Relaxed structures from a DFT study of these cases, among others:
- the reaction 1/2 H2(g) → H(surface) on initially bare Co(0001), after adsorbing 1.6 H per nm²
- the reaction H(g) → H(surface) on initially bare Co(0001), after adsorbing 1.6 H per nm²
- the removal of one surface atom as Co(g) on initially bare Co(0001), after adsorbing 1.6 H per nm²
- the removal of one surface atom as Co(g) on bare Co(0001)
- the reaction 1/2 H2(g) → H(surface) on initially bare Co(0001), after adsorbing 4.8 H per nm²
- the reaction H(g) → H(surface) on initially bare Co(0001), after adsorbing 4.8 H per nm²
- the removal of one surface atom as Co(g) on initially bare Co(0001), after adsorbing 4.8 H per nm²
- the reaction 1/2 H2(g) → H(surface) on initially bare Co(0001), after adsorbing 6.3 H per nm²

They can include metastable forms and reference structures, such as a clean host or a free molecule. Learned potentials proposed many of the starting structures, and made any amorphous part.

The surface at one coverage (Co60H, net moment 107.1 μB), relaxed in r2SCAN+rVV10 with the first 24 atoms held:
61
Lattice="8.5332 0 0 -4.2666 7.39 0 0 0 28" pbc="T T F"
Co 2.844 0 2
Co 7.111 0 2
Co 0.711 1.232 2
Co 4.978 1.232 2
Co -1.422 2.463 2
Co 2.844 2.463 2
Co 0.711 3.695 2
Co 4.978 3.695 2
Co -1.422 4.927 2
Co 2.844 4.927 2
Co -3.555 6.158 2
Co 0.711 6.158 2
Co 1.422 0 4.002
Co 5.689 0 4.002
Co -0.711 1.232 4.002
Co 3.556 1.232 4.002
Co 1.422 2.463 4.002
Co 5.689 2.463 4.002
Co -0.711 3.695 4.002
Co 3.555 3.695 4.002
Co -2.844 4.927 4.002
Co 1.422 4.927 4.002
Co -0.711 6.158 4.002
Co 3.555 6.158 4.002
Co 7.113 0.001 6.007
Co 0.712 1.23 6.011
Co 4.978 1.234 6.007
Co -1.422 2.464 6.008
Co 2.842 2.462 6.007
Co 0.71 3.695 6.008
Co 4.976 3.695 6.011
Co -1.422 4.926 6.008
Co 2.842 4.928 6.007
Co 0.712 6.16 6.011
Co 4.978 6.156 6.007
Co -1.42 7.389 6.007
Co 1.419 0.005 8.043
Co 3.555 1.232 8.044
Co -0.711 3.695 8.046
Co 3.561 3.695 8.043
Co 3.555 6.158 8.044
Co 1.419 7.385 8.043
Co -0.714 1.237 8.058
Co 1.419 2.469 8.058
Co 5.695 2.463 8.058
Co -2.838 4.927 8.058
Co 1.419 4.921 8.058
Co -0.715 6.153 8.058
Co 7.113 0.004 9.975
Co 0.718 1.22 9.982
Co 4.979 1.235 9.975
Co 2.84 2.463 9.975
Co 7.108 2.459 10.028
Co 0.716 3.695 10.028
Co 4.963 3.696 9.982
Co -1.424 4.93 10.028
Co 2.841 4.927 9.975
Co -3.554 6.155 9.975
Co 0.718 6.172 9.982
Co -1.42 7.387 9.975
H -0.711 3.694 11.045

The surface at one coverage (Co60H3, net moment 107 μB), relaxed in r2SCAN+rVV10 with the first 24 atoms held:
63
Lattice="8.5332 0 0 -4.2666 7.39 0 0 0 28" pbc="T T F"
Co 2.844 0 2
Co 7.111 0 2
Co 0.711 1.232 2
Co 4.978 1.232 2
Co -1.422 2.463 2
Co 2.844 2.463 2
Co 0.711 3.695 2
Co 4.978 3.695 2
Co -1.422 4.927 2
Co 2.844 4.927 2
Co -3.555 6.158 2
Co 0.711 6.158 2
Co 1.422 0 4.002
Co 5.689 0 4.002
Co -0.711 1.232 4.002
Co 3.556 1.232 4.002
Co 1.422 2.463 4.002
Co 5.689 2.463 4.002
Co -0.711 3.695 4.002
Co 3.555 3.695 4.002
Co -2.844 4.927 4.002
Co 1.422 4.927 4.002
Co -0.711 6.158 4.002
Co 3.555 6.158 4.002
Co 7.112 0.001 6.004
Co 0.71 1.232 6.004
Co 4.978 1.232 6.017
Co -1.422 2.462 6.004
Co 2.845 2.464 6.004
Co 0.711 3.695 6.017
Co 4.977 3.695 6.004
Co -1.422 4.928 6.004
Co 2.845 4.926 6.004
Co -3.555 6.158 6.017
Co 0.71 6.158 6.004
Co -1.422 7.389 6.004
Co -0.711 1.232 8.033
Co 3.555 3.695 8.033
Co -0.711 6.159 8.033
Co 1.422 0.001 8.055
Co 5.689 0 8.055
Co 3.555 1.232 8.055
Co 1.422 2.463 8.055
Co 5.689 2.464 8.055
Co -0.712 3.695 8.055
Co -2.844 4.926 8.055
Co 1.422 4.927 8.055
Co 3.555 6.159 8.055
Co 2.838 0.011 10.008
Co 0.723 1.232 10.008
Co 4.978 1.232 9.973
Co -1.428 2.474 10.008
Co 2.838 2.453 10.008
Co 0.711 3.695 9.973
Co 4.989 3.695 10.008
Co -1.428 4.917 10.008
Co 2.838 4.937 10.008
Co -3.556 6.159 9.973
Co 0.723 6.159 10.008
Co 2.838 7.38 10.008
H -0.711 1.232 11.003
H 3.556 3.695 11.003
H -0.711 6.159 11.003

The surface at one coverage (Co60H4, net moment 107.2 μB), relaxed in r2SCAN+rVV10 with the first 24 atoms held:
64
Lattice="8.5332 0 0 -4.2666 7.39 0 0 0 28" pbc="T T F"
Co 2.844 0 2
Co 7.111 0 2
Co 0.711 1.232 2
Co 4.978 1.232 2
Co -1.422 2.463 2
Co 2.844 2.463 2
Co 0.711 3.695 2
Co 4.978 3.695 2
Co -1.422 4.927 2
Co 2.844 4.927 2
Co -3.555 6.158 2
Co 0.711 6.158 2
Co 1.422 0 4.002
Co 5.689 0 4.002
Co -0.711 1.232 4.002
Co 3.556 1.232 4.002
Co 1.422 2.463 4.002
Co 5.689 2.463 4.002
Co -0.711 3.695 4.002
Co 3.555 3.695 4.002
Co -2.844 4.927 4.002
Co 1.422 4.927 4.002
Co -0.711 6.158 4.002
Co 3.555 6.158 4.002
Co 7.111 0.001 6.01
Co 0.71 1.236 6.003
Co 4.979 1.23 6.014
Co -1.418 2.464 6.003
Co 2.849 2.462 6.003
Co 0.712 3.697 6.014
Co 4.976 3.691 6.003
Co -1.425 4.93 6.003
Co 2.845 4.926 6.01
Co 0.711 6.158 6.01
Co 4.976 6.158 6.014
Co -1.425 7.387 6.003
Co 1.423 0 8.047
Co 3.555 1.232 8.047
Co 7.818 1.225 8.038
Co 1.422 2.463 8.047
Co 5.689 2.464 8.047
Co -0.712 3.695 8.047
Co 3.551 3.702 8.038
Co -2.844 4.927 8.047
Co -0.703 6.158 8.038
Co 5.688 0.002 8.068
Co 1.421 4.926 8.068
Co 3.557 6.159 8.068
Co 2.843 0.008 9.997
Co 0.718 1.229 9.997
Co 4.971 1.243 9.966
Co 2.838 2.459 9.997
Co 7.105 2.468 9.997
Co 0.704 3.683 9.966
Co 4.985 3.698 9.997
Co -1.423 4.919 9.997
Co -3.542 6.159 9.966
Co 2.838 4.937 10.061
Co 0.724 6.159 10.062
Co 2.838 7.379 10.062
H -0.7 1.251 11.017
H 3.567 3.676 11.017
H -0.733 6.159 11.017
H 2.133 6.159 11.084

The surface at one coverage (Co60H6, net moment 107 μB), relaxed in r2SCAN+rVV10 with the first 24 atoms held:
66
Lattice="8.5332 0 0 -4.2666 7.39 0 0 0 28" pbc="T T F"
Co 2.844 0 2
Co 7.111 0 2
Co 0.711 1.232 2
Co 4.978 1.232 2
Co -1.422 2.463 2
Co 2.844 2.463 2
Co 0.711 3.695 2
Co 4.978 3.695 2
Co -1.422 4.927 2
Co 2.844 4.927 2
Co -3.555 6.158 2
Co 0.711 6.158 2
Co 1.422 0 4.002
Co 5.689 0 4.002
Co -0.711 1.232 4.002
Co 3.556 1.232 4.002
Co 1.422 2.463 4.002
Co 5.689 2.463 4.002
Co -0.711 3.695 4.002
Co 3.555 3.695 4.002
Co -2.844 4.927 4.002
Co 1.422 4.927 4.002
Co -0.711 6.158 4.002
Co 3.555 6.158 4.002
Co 2.843 0 6.008
Co 7.111 0 6.009
Co 0.712 1.23 6.008
Co 4.978 1.233 6.008
Co 2.844 2.463 6.009
Co 7.11 2.463 6.008
Co 0.712 3.696 6.008
Co 4.978 3.694 6.008
Co -1.422 4.927 6.009
Co 2.843 4.927 6.008
Co -3.555 6.159 6.008
Co 0.712 6.157 6.008
Co 1.422 0 8.038
Co 5.689 2.464 8.038
Co 1.422 4.927 8.038
Co 5.689 0 8.051
Co -0.712 1.231 8.051
Co 3.555 1.232 8.051
Co 1.423 2.464 8.051
Co -0.712 3.696 8.051
Co 3.555 3.695 8.051
Co -2.844 4.927 8.051
Co -0.712 6.158 8.051
Co 3.555 6.159 8.051
Co 7.111 0 9.949
Co 2.844 2.463 9.949
Co -1.422 4.927 9.949
Co 2.848 0 10.037
Co 0.709 1.235 10.036
Co 4.976 1.229 10.036
Co -1.419 2.463 10.036
Co 0.709 3.692 10.036
Co 4.976 3.698 10.037
Co 2.848 4.927 10.037
Co 0.709 6.161 10.036
Co 4.976 6.155 10.037
H 1.422 0 11.043
H 4.267 0 11.034
H 0 2.463 11.035
H 5.689 2.463 11.043
H 1.422 4.927 11.043
H 4.266 4.927 11.035

The surface at one coverage (Co60H9, net moment 107.5 μB), relaxed in r2SCAN+rVV10 with the first 24 atoms held:
69
Lattice="8.5332 0 0 -4.2666 7.39 0 0 0 28" pbc="T T F"
Co 2.844 0 2
Co 7.111 0 2
Co 0.711 1.232 2
Co 4.978 1.232 2
Co -1.422 2.463 2
Co 2.844 2.463 2
Co 0.711 3.695 2
Co 4.978 3.695 2
Co -1.422 4.927 2
Co 2.844 4.927 2
Co -3.555 6.158 2
Co 0.711 6.158 2
Co 1.422 0 4.002
Co 5.689 0 4.002
Co -0.711 1.232 4.002
Co 3.556 1.232 4.002
Co 1.422 2.463 4.002
Co 5.689 2.463 4.002
Co -0.711 3.695 4.002
Co 3.555 3.695 4.002
Co -2.844 4.927 4.002
Co 1.422 4.927 4.002
Co -0.711 6.158 4.002
Co 3.555 6.158 4.002
Co 2.845 0 6.011
Co 7.117 0 6.002
Co 0.711 1.232 6.021
Co 4.978 1.232 6.021
Co -1.422 2.463 5.999
Co 2.845 2.464 6.021
Co 0.708 3.7 6.002
Co 4.975 3.69 6.002
Co -1.422 4.926 6.021
Co 2.844 4.927 5.999
Co -3.556 6.158 6.021
Co 0.711 6.158 6.021
Co 1.426 0 8.036
Co 5.703 0 8.049
Co 3.553 1.229 8.036
Co 7.814 1.236 8.047
Co 1.415 2.476 8.049
Co 5.697 2.469 8.047
Co -0.711 3.686 8.047
Co 3.556 3.704 8.047
Co 1.43 4.921 8.047
Co 5.681 4.914 8.049
Co -0.713 6.162 8.036
Co 3.547 6.154 8.047
Co 7.154 0 10.042
Co 4.988 1.2 9.99
Co 0.733 1.256 9.99
Co 2.812 2.457 9.99
Co 0.69 3.732 10.042
Co 4.956 3.658 10.042
Co -1.455 4.934 9.99
Co -3.533 6.134 9.99
Co 0.721 6.19 9.99
Co -1.422 2.463 10.102
Co 2.844 4.927 10.103
Co 2.844 0 10.152
H 4.294 0 11.036
H -0.668 1.247 11.032
H 2.12 1.255 11.036
H 5.68 2.419 11.032
H -0.745 3.725 11.032
H 3.522 3.665 11.032
H 1.414 4.972 11.032
H -2.147 6.135 11.036
H 3.599 6.144 11.032

The surface at one coverage (Co60H12, net moment 106.4 μB), relaxed in r2SCAN+rVV10 with the first 24 atoms held:
72
Lattice="8.5332 0 0 -4.2666 7.39 0 0 0 28" pbc="T T F"
Co 2.844 0 2
Co 7.111 0 2
Co 0.711 1.232 2
Co 4.978 1.232 2
Co -1.422 2.463 2
Co 2.844 2.463 2
Co 0.711 3.695 2
Co 4.978 3.695 2
Co -1.422 4.927 2
Co 2.844 4.927 2
Co -3.555 6.158 2
Co 0.711 6.158 2
Co 1.422 0 4.002
Co 5.689 0 4.002
Co -0.711 1.232 4.002
Co 3.556 1.232 4.002
Co 1.422 2.463 4.002
Co 5.689 2.463 4.002
Co -0.711 3.695 4.002
Co 3.555 3.695 4.002
Co -2.844 4.927 4.002
Co 1.422 4.927 4.002
Co -0.711 6.158 4.002
Co 3.555 6.158 4.002
Co 2.844 0 6.028
Co 7.111 0 6.028
Co 0.711 1.232 6.028
Co 4.978 1.232 6.028
Co -1.422 2.463 6.028
Co 2.844 2.463 6.028
Co 0.711 3.695 6.028
Co 4.978 3.695 6.028
Co -1.422 4.926 6.028
Co 2.844 4.927 6.028
Co -3.555 6.158 6.028
Co 0.711 6.158 6.028
Co 1.422 0 8.039
Co 5.689 0 8.039
Co -0.711 1.232 8.039
Co 3.556 1.232 8.039
Co 1.422 2.463 8.039
Co 5.689 2.463 8.039
Co -0.711 3.695 8.039
Co 3.555 3.695 8.039
Co -2.844 4.927 8.039
Co 1.422 4.927 8.039
Co -0.711 6.158 8.039
Co 3.556 6.158 8.039
Co 2.844 0 10.065
Co 7.111 0 10.065
Co 0.711 1.232 10.065
Co 4.978 1.232 10.065
Co -1.422 2.463 10.065
Co 2.844 2.463 10.065
Co 0.711 3.695 10.065
Co 4.978 3.695 10.065
Co -1.422 4.927 10.065
Co 2.845 4.927 10.065
Co -3.555 6.158 10.065
Co 0.711 6.158 10.065
H 1.422 0 11.024
H 5.689 0 11.024
H -0.711 1.232 11.024
H 3.555 1.231 11.024
H 1.422 2.464 11.024
H 5.689 2.464 11.024
H -0.711 3.695 11.024
H 3.556 3.695 11.024
H -2.845 4.927 11.024
H 1.422 4.927 11.024
H -0.711 6.158 11.024
H 3.556 6.158 11.024

The surface at one coverage (Co60H18, net moment 103.9 μB), relaxed in r2SCAN+rVV10 with the first 24 atoms held:
78
Lattice="8.5332 0 0 -4.2666 7.39 0 0 0 28" pbc="T T F"
Co 2.844 0 2
Co 7.111 0 2
Co 0.711 1.232 2
Co 4.978 1.232 2
Co -1.422 2.463 2
Co 2.844 2.463 2
Co 0.711 3.695 2
Co 4.978 3.695 2
Co -1.422 4.927 2
Co 2.844 4.927 2
Co -3.555 6.158 2
Co 0.711 6.158 2
Co 1.422 0 4.002
Co 5.689 0 4.002
Co -0.711 1.232 4.002
Co 3.556 1.232 4.002
Co 1.422 2.463 4.002
Co 5.689 2.463 4.002
Co -0.711 3.695 4.002
Co 3.555 3.695 4.002
Co -2.844 4.927 4.002
Co 1.422 4.927 4.002
Co -0.711 6.158 4.002
Co 3.555 6.158 4.002
Co 2.846 0.001 6.035
Co 7.108 0.003 6.044
Co 0.709 1.238 6.042
Co 2.843 4.922 6.047
Co 0.711 6.156 6.046
Co 4.976 6.158 6.033
Co 4.98 1.236 6.056
Co -1.422 2.463 6.064
Co 2.847 2.467 6.058
Co 0.712 3.695 6.067
Co 4.979 3.692 6.054
Co -1.421 4.923 6.051
Co 1.42 0.002 7.947
Co 5.703 0.028 7.996
Co -0.727 1.258 8.045
Co 3.565 1.251 7.996
Co 1.398 2.481 8.041
Co 3.536 3.671 8.048
Co 1.405 4.905 8.048
Co 5.701 4.904 7.99
Co -0.7 6.133 7.987
Co 3.553 6.159 7.955
Co 5.684 2.471 8.086
Co -0.721 3.696 8.074
H 2.135 1.208 9.157
H 4.27 4.95 9.163
H -2.136 6.17 9.176
H 2.152 6.173 9.163
H -4.252 7.371 9.181
H 0.001 7.385 9.158
Co -1.421 2.468 10.088
Co 0.709 3.697 10.1
Co 7.111 0.025 10.233
Co 0.702 1.252 10.211
Co 4.995 1.255 10.167
Co 2.849 2.48 10.166
Co 4.986 3.675 10.152
Co -1.404 4.905 10.169
Co 2.836 4.906 10.207
Co 0.716 6.145 10.208
Co 2.858 0 10.26
Co -3.546 6.149 10.287
H -0.709 1.253 11.146
H 1.405 2.466 11.125
H 5.688 2.47 11.099
H -0.716 3.7 11.086
H 3.54 3.683 11.137
H 1.422 4.924 11.135
H 5.711 0.016 11.166
H 3.56 1.232 11.16
H -2.834 4.909 11.169
H -0.691 6.153 11.173
H 3.568 6.153 11.2
H -2.828 7.388 11.209
